Simulation summary

monoclinic HfO2 [P21/c], vacancy of O, in its lowest form at each charge by HSE06 (remark: the supercell may bias an open shell's anisotropy; not checked against measurements) -> biaxial strain coefficient of the formation energy ((001) plane, tensile strain positive) in charge state +1, Fermi energy at the valence-band maximum 45 meV/%, ∂E_form/∂ε for [100] uniaxial loading with free lateral relaxation, tensile strain positive, charge +1, Fermi energy at the VBM 35 meV/%
a-In–Ga–Zn–O with cation ratio In:Ga:Zn = 2:3:1, H atom (neighbours Zn at 1.85 Å (which has 5 O), Zn at 1.86 Å (4 O); nearest O at 2.57 and 2.58 Å) with the most spin in its sphere at interstitial H (charge 0; as H on metal; nearest metals Zn at 1.9 Å, Zn at 1.9 Å, In at 2.8 Å, In at 3.0 Å and Ga at 3.2 Å) by HSE06 on r2SCAN geometries (remark: a learned potential made the glass; this form is never the stable one in HSE06) -> isotropic hyperfine constant A_iso of ¹H 899 MHz, principal value of A(¹H) with the smallest magnitude 897 MHz, ¹H hyperfine coupling tensor principal component (intermediate in magnitude) 898 MHz, principal value of A(¹H) with the largest magnitude 903 MHz
dissociation of adsorbed SiF3I into SiF3* and I* on Si-terminated Mo3Si(110) by harmonic transition-state theory on RPBE//rev-vdW-DF2 -> 300 °C reverse rate constant per site at unit coverages, log10(k/s⁻¹) 1.5, log10 of the reactive uptake coefficient per gas-surface collision at T = 300 °C -8.1
splitting of the adsorbed acetylacetonate complex IrO(acac) into surface-bound Ir(acac) and O species on Ir(111), acac: acetylacetonate by rev-vdW-DF2 (remark: this method puts whole depositions too far uphill) -> energy change of the surface reaction, each species adsorbed on its own -0.09 eV
glassy InGaZnO4, Zn atom (bonded to 5 O; 3.93 Å from the defect) at an O vacancy (charge 0; the missing O was bonded to 1 In, 1 Ga and 2 Zn; nearest metals Ga at 1.8 Å, In at 2.3 Å, Zn at 2.5 Å, Zn at 2.5 Å and Zn at 3.2 Å) by r2SCAN (remark: not checked against measurements; a learned potential made the glass; with the core hole its sign may differ) -> initial-state ΔBE(Zn 1s) vs. the Zn mean in the defect-free film -0.32 eV, defect-induced initial-state shift in the Zn 1s binding energy of the same atom 0.16 eV
gas-phase ion-pair formation e⁻ + Ga(NMe2)3 → Ga(NMe2)2⁺ + NMe2⁻ + e⁻ by PBE0-D3(BJ)//ωB97X-D3(BJ) (remark: not checked against measurements) -> thermochemical onset at 0 K 8.83 eV
Si(100)(2×1)-H (one H atop each dimer atom) with 5.1 I per nm² substituted for H, reaction H(surface) + 1/2 I2(g) → I(surface) + 1/2 H2(g), cell area 1.18 nm² by RPBE//r2SCAN+rVV10 (remark: r2SCAN+rVV10 missed its lab check on metals) -> average reaction energy from zero to this coverage -0.57 eV
calcium monosilicide [Cmcm, #63], O interstitial defect by PBEsol + defect scattering theory (remark: not checked against measurements) -> direction-averaged residual resistivity per atomic percent in the dilute limit 27.7 μΩ cm per at.%
Pca2₁ HfO2 with Gd on 3.12% and Ta on 3.12% of the cation sites, cell relaxed to zero stress, single Hf30GdTaO64 SQS, all units switched together via the tetragonal structure by r2SCAN (remark: not checked against measurements) -> polarization switching barrier 76.5 meV per formula unit, energy of the switched state relative to the initial state, with the dopant sites unchanged -2.1 meV per formula unit, switched charge density along c divided by two (Ps) 51.6 μC/cm2
α-cristobalite SiO2(101) with 4.9 single silanols per nm², Hf atom (in C7H12HfNS; bonded to N, 5 C and S, and to O of the surface) of the adsorbed product of the step O-Hf(C5H5)(NMe2)2* + H2S → O-Hf(C5H5)(NMe2)(SH)* + HNMe2 (earlier: HfCp(NMe2)3 binds at O-H and loses NMe2 as HNMe2), coverage 0.61 per nm² by r2SCAN on r2SCAN+rVV10 geometries (remark: the product may have lower forms) -> ground-state Bader charge of Hf 2.29 e, Q_Bader of Hf (final state, incl. core-hole charge) 2.25 e, Bader electrons gained by the adsorbate upon core-hole creation (overestimates the charge transfer) 0.20
PZT 50/50 [R3m, #160], C substitutional on Pb, Wyckoff 3a site, 9-fold coordinated by O, mean neighbour distance 2.77 Å by G0W0 from r2SCAN + r2SCAN relaxation energies (remark: an unsure finite-size correction; the host's gap is unsure; not converged with the cell's size; not checked against measurements) -> transition level (3-/4-) above Ev 3.04 eV
a-In–Ga–Zn–O with cation ratio In:Ga:Zn = 1:4:1, In atom (with a share of the trapped electrons; neighbours O at 2.03, 2.21, 2.52 and 2.55 Å; nearest metal Ga at 2.59 Å; 2.82 Å from the defect) at an O vacancy holding one H (charge -1; as H on metal; the missing O was bonded to 3 Ga; nearest metals Ga at 1.8 Å, Ga at 2.0 Å, Ga at 2.3 Å, In at 2.8 Å and Ga at 2.9 Å) by r2SCAN (remark: such values missed their lab check, which had only other elements; a learned potential made the glass; metals trap two of the electrons, and in HSE06 such forms are almost never as stable as charge +1; includes a lasting rearrangement of the glass) -> ¹¹⁵In quadrupolar coupling constant C_Q -511 MHz, EFG asymmetry parameter η 0.78
gas-phase dissociative ionization e⁻ + Mo(NtBu)(NH2)2 → Mo(NH2)2 + NtBu⁺ (rearranged) + 2 e⁻ by ωB97M-V//ωB97X-D3(BJ) (remark: not checked against measurements; a ground state's spin is unsure) -> thermochemical onset at 0 K 10.45 eV
gas-phase reaction SiMe2Cl2 + H2O → SiMeCl2(OH) + CH4 by ωB97M(2)//PBE0-D3(BJ) -> molar enthalpy of reaction, Δ_rH_m, at 298 K -101.6 kJ/mol
gas-phase dissociative ionization e⁻ + Nb(NtBu)Br2 → Nb(NtBu)Br + Br⁺ + 2 e⁻ by r2SCAN-D4//ωB97X-D3(BJ) (remark: not checked against measurements) -> thermochemical onset at 0 K 16.18 eV
the reaction SiH3N(C(CH3)(NCH3))(CH3)* → Me-amd* + SiH3* on Si-terminated MnP-type RhSi(011) (axes b < a < c), Me-amd: N,N'-dimethylacetamidinate by harmonic transition-state theory on RPBE//rev-vdW-DF2 (remark: a lower path, on which other bonds change too, may exist; it probably has a faster way to split; only an estimate, as no saddle converged) -> log10 kf(200 °C) in s⁻¹ 7.6, log10 kf(300 °C) in s⁻¹ 8.5, log10 kf(400 °C) in s⁻¹ 9.1, 300 °C reverse rate constant per site at unit coverages, log10(k/s⁻¹) -2.7, log10 of the reactive uptake coefficient per gas-surface collision at T = 300 °C -9.9